Task: estimate the RPBE ΔSCF on r²SCAN+rVV10 geometries result for an O atom (in C9H9O3Ru; bonded to C; one of 3 alike) of the adsorbed product of the step Ru(dmbd)(CO)3 → C9H9O3Ru* + H* (Ru(dmbd)(CO)3 dissociates at a C-H bond of one of the diene's methyls; dmbd = 2,3-dimethylbutadiene) on bare Ru(0001) (coverage 0.99 per nm²) (remark: not checked against measurements; the product may have lower forms; a charge-transfer final state, so the main line may lie higher).
Answer: core-level O 1s binding-energy shift (relative to O bonded to C in gaseous Ru(dmbd)(CO)3, after adding the adsorbate-free surface's work function) -0.87 eV

Task: estimate the optB88-vdW//rev-vdW-DF2 result for adsorbed SiF$_{2}$ on Si-terminated tetragonal MoSi$_{2}$(112) (remark: the same calculation in rev-vdW-DF2 missed its lab check on binding energies).
Answer: harmonic free energy of adsorption at 10 Pa (200 °C) -0.45 eV, harmonic free energy of adsorption at 10 Pa (300 °C) -0.19 eV and harmonic free energy of adsorption at 10 Pa (400 °C) 0.06 eV

Q: What does r²SCAN give for off-center H on the Ni site in Ni$_{2}$Al$_{3}$ in P$\bar{3}$m1, no. 164?
A: The relaxation volume (180-site supercell) is 0.0 Å³, the distance from the defect atom to the nearest Al atom is 1.70 Å, the displacement of the H defect atom from the center of its site is 1.02 Å and the Bader charge of the H defect atom is -0.91 e.

Q: What does HSE06 on r²SCAN geometries give for an O atom (bonded to 3 In and 1 Zn at 2.12 to 2.29 Å) in a-InZnO (In:Zn = 5:1) (defect-free, quenched sample 2) (remark: such values missed their lab check; a learned potential made the glass; the sign means little, as η is near 1)?
A: The quadrupole coupling C_Q of ¹⁷O is -4.03 MHz.

Q: What does ωB97M-V/SMD//B3LYP-D4 give for the wet-etch step in which HBr in water breaks the In-Sb bond of the InSb cluster model InCl$_{2}$(H$_{2}$O)-SbH$_{2}$ (3 further explicit waters, etchant at 1 mol/L, its parts already together, a path on which the metal first binds the new group) (remark: this method missed its lab check; the metal has fewer neighbors than in many solids, so may react far more easily than its film; the metal may hold too few waters; ωB97M-V's barriers on metals are below measured ones)?
A: The Gibbs energy barrier at 25 °C (largest rise from the reactants or any minimum reached first) is 81.3 kJ/mol and the log10 of the Eyring rate per bond in s⁻¹ (25 °C, 1 mol/L of preassociated etchant) is -1.5.

Task: estimate the r²SCAN+rVV10 result for the reaction H* → H(g) (desorption of a radical) at a surface Si atom on H-saturated 4H-SiC(0001) (0.98 nm² cell) (remark: not checked against measurements).
Answer: desorption energy 3.92 eV

Task: estimate the rev-vdW-DF2//r²SCAN+rVV10 result for the reaction SiH2Cl2(g) → SiHCl2* + H* (dissociative adsorption) at the two atoms of one dimer (bare Ge and bare Ge) on biaxially strained (−3.0%) clean Ge(001)-(2×1) (2.41 nm² cell) (remark: r2SCAN+rVV10 missed its lab check on barriers).
Answer: activation barrier (from the adsorbed state) 0.66 eV, transition-state energy (relative to the separated reactants) 0.27 eV, reverse barrier 1.65 eV and overall barrier (largest rise from any state to a later one) 0.66 eV

Task: estimate the HSE result for L12 Al$_{3}$Li (remark: not checked against measurements).
Answer: product ρλ of resistivity and mean free path (constant mean free path) 8.26 ×10⁻¹⁶ Ω m²

Task: estimate the r²SCAN+rVV10 result for a short-circuited W(110)/Hf$_{0.5}$Zr$_{0.5}$O$_{2}$(001)/W(110) capacitor with a polar Pca2_1 film (8 cation planes thick, ordered alloy, bcc W strained to fit the film, abrupt single-domain model, polarization counted from cubic fluorite, with 1/2 O removed for each outermost cation at its top interface, polarized away from the top interface, at the interface that the polarization points away from) (remark: not checked against measurements).
Answer: areal density of contacts from the film's O to the electrode's W 8.8 per nm², shortest length of contacts from the film's O to the electrode's W 2.05 Å, mean length of contacts from the film's O to the electrode's W 2.16 Å, areal density of contacts from the film's Hf to the electrode's W 16.4 per nm², shortest length of contacts from the film's Hf to the electrode's W 2.78 Å and mean length of contacts from the film's Hf to the electrode's W 3.49 Å

Q: What does r²SCAN give for an O atom (bonded to 2 Ga and 2 Zn; to 2 Ga and 1 Zn without the defect; 3.73 Å from the defect) at interstitial H (charge -1; as H on metal; nearest metals Ga at 1.7 Å, Ga at 1.8 Å, In at 2.7 Å, Zn at 3.0 Å and Ga at 3.3 Å) in In-Ga-Zn oxide (amorphous, 2:1:2 metal atomic ratio) (remark: not checked against measurements; a learned potential made the glass; usually not the lowest form at this charge; without the cell's charged background, about 0.2 eV higher per unit of positive charge; with the core hole its sign may differ)?
A: The initial-state O 1s binding-energy shift (relative to its element's mean in the defect-free film) is -0.02 eV and the initial-state O 1s binding-energy shift (relative to the same atom without the defect) is -0.12 eV.

Task: estimate the PBE0-D3(BJ)//ωB97X-D3(BJ) result for the gas-phase dissociative electron attachment e⁻ + ReO(NMe2) → ReO⁻ + NMe2 (remark: not checked against measurements).
Answer: thermochemical threshold energy at 0 K 2.38 eV

Q: What does r²SCAN give for platinum on a ruthenium site at an antiphase domain boundary lying on (110) in ruthenium monoaluminide in Pm$\bar{3}$m, no. 221 (with a shift of 1/2[1-11], after sliding sideways from the ideal structure) (remark: not checked against measurements)?
A: The segregation energy (on the site nearest the fault plane, negative if bound) is 0.603 eV and the segregation energy (on the lowest site near the fault, negative if bound) is -0.032 eV.

Task: estimate the DD-PBE0 on HSE06 geometries result for the point defect $\mathrm{P_{O}}$ in β-gallium sesquioxide (charge 0, spin 1/2, on the O site with 3 Ga at a mean 1.91 Å, about Cs symmetry, nucleus: Ga with 6 O at 1.94 to 2.08 Å, 4.51 Å from the atom with the most spin, mean of 2 alike) (remark: this charge is never the stable one; the isotropic part lacks core polarization).
Answer: isotropic ⁶⁹Ga hyperfine coupling a 17.8 MHz and axial ⁶⁹Ga hyperfine coupling b (A∥ = a + 2b) 1.82 MHz

Q: What does r²SCAN (VASP) give for Y on Au's site at the intrinsic stacking fault on (111) in Au in Fm-3m?
A: The relaxation volume (far from the fault) is 8.5 Å³.

Task: estimate the LDA result for charge-compensated La/Ti co-doped polar orthorhombic ZrO$_{2}$ (Pca2_1) with La on 6.25% and Ti on 3.12% of cation sites and vacancies on 1.56% of O sites (stress-free, one quasi-random Zr29La2TiO63 cell) (remark: not checked against measurements).
Answer: lattice constant a 5.226 Å, lattice constant b 5.037 Å and lattice constant c 5.067 Å

Task: estimate the rev-vdW-DF2 result for Ni on Hf's site in free-standing monolayer 1T-HfS2 (remark: such values missed their lab check).
Answer: transition level above valence band (+2/+1) -0.36 eV, transition level below conduction band (+2/+1) 1.58 eV, transition level relative to the vacuum level (+2/+1) -6.88 eV, transition level above valence band (+1/0) -0.78 eV, transition level below conduction band (+1/0) 2.00 eV and transition level relative to the vacuum level (+1/0) -7.30 eV

Task: estimate the CCSD(T)//PBE0-D3(BJ) result for the gas-phase reaction Al(tBu)3 → AlH(tBu)2 + Me2C=CH2 (remark: the same calculation in ωB97M-V missed its lab check).
Answer: activation enthalpy at 298 K (one step) 128.0 kJ/mol

Q: What does r²SCAN-D4//ωB97X-D3(BJ) give for the gas-phase dissociative electron attachment e⁻ + W(vinyl)F5 → WF5⁻ + C2H3 (remark: not checked against measurements)?
A: The thermochemical threshold energy at 0 K is 0.43 eV.

Task: estimate the r²SCAN molecular dynamics result for the recoil ejection of Al from the surface of bare α-Al2O3(1-102) (kick along the outward normal to the Al atom, which has 5 Al-O bonds to the surface and lies 0.41 Å below the highest atom, 1.22 nm² cell at 0 K, one trajectory after a recoil of 19.8 eV).
Answer: magnetic moment within the Al's atomic spheres (at 4.59 fs) 0.00 μB, magnetic moment within the Al's atomic spheres (at 9.53 fs) 0.00 μB, magnetic moment within the Al's atomic spheres (at 14.11 fs) 0.23 μB, magnetic moment within the Al's atomic spheres (at 20.33 fs) 0.22 μB, magnetic moment within the Al's atomic spheres (at 27.47 fs) 0.00 μB and magnetic moment within the Al's atomic spheres (at 33.87 fs) 0.00 μB

Task: estimate the LDA result for an anatase TiO$_{2}$ supercell of 16 formula units with 1 Ti replaced by Ba and 1 O vacancy (lowest arrangement found, stress-free, space group Pm, the ideal anatase cell's axes a ≤ b) (remark: not checked against measurements; the anatase cell is partly reconstructed; functionals disagree on whether it's polar; the cell is polar, so this may be a frozen ferroelectric's response; includes local shifts around the defects).
Answer: ionic polarization from formal charges 16.1 μC/cm²

Task: estimate the PBEsol ΔSCF on r²SCAN+rVV10 geometries result for an F atom (bonded to Ir of the surface; one of 3 alike) of reacted SF6 (split into F3S (on Ir) and 3 × F (on Ir)) on uncovered (111) face of iridium (coverage 0.98 per nm²) (remark: not checked against measurements; other products may be lower).
Answer: core-level F 1s binding-energy shift (relative to F bonded to S in gaseous SF6, after adding the adsorbate-free surface's work function) -7.01 eV

Task: estimate the ωB97M(2) with measured sublimation enthalpies and rev-vdW-DF2's formation energy of the solid result for the reaction 2 Co(iPr-amd)2(g) + 9 Al(N(CH3)2)3(g) → Co2Al9(s) + 17 CH3CHCH2(g) + 35 HCN(g) + 93/2 H2(g) (iPr-amd: N,N'-diisopropylacetamidinate) (remark: the same calculation in ωB97M-V missed its lab check).
Answer: reaction enthalpy at 298 K 67.28 eV

Q: What does HSE give for Sb on Si's site next to interstitial Cl in diamond cubic Si in Fd-3m (net spin 1 μB at charge +1 and 0 μB at charge 0, in a metastable form at charge +1) (remark: it has rearranged away from the named sites; one charge is never the lowest (negative U); the pair isn't bound at some charges)?
A: The transition level above valence band (+1/0) is 0.44 eV and the transition level below conduction band (+1/0) is 0.70 eV.

Task: estimate the RPBE//rev-vdW-DF2 result for an adlayer of atomic I on Si-terminated PtSi(011) (axes b < a < c) (1.58 nm² cell) (remark: not checked against measurements).
Answer: mean formation energy per adsorbate (7.6 per nm², against I2(g)) -0.64 eV and mean formation energy per adsorbate (10.1 per nm², against I2(g)) -0.11 eV